Simulation summary

RPBE//rev-vdW-DF2 gives the surface reaction TaBr(ads) → Ta(ads) + Br(ads) on Si-terminated TaSi2(10-12) an activation energy (Ea) relative to the adsorbed reactant state of 1.61 eV.